According to LDA, cubic Y$_{3}$SnN (No. 221) has a calculated bandgap of 0.00 eV.
According to AM05, cubic Ca$_{3}$IrO$_{6}$ (No. 225) has a calculated bandgap of 0.00 eV.
At the WC level, orthorhombic AgGaTe$_{2}$ (silver gallium ditelluride) (No. 38) shows a calculated bandgap of 0.00 eV. Experiment gives AgGaTe2 (chalcopyrite, I-42d) a band gap of 1.32 eV (direct).
At the r²SCAN+D3(BJ) level, monoclinic AsS$_{2}$ (No. 12) (+1% uniaxial strain along [010]) shows a calculated bandgap of 0.99 eV.